DFT results

When CuFeMnTe4Tl2 in P4222 is calculated with r2SCAN+rVV10, the theoretical minimum direct energy gap is 0.41 eV.

When C3Gd8S6 in P-31m is calculated with PBE, the theoretical minimum direct energy gap is 0.08 eV.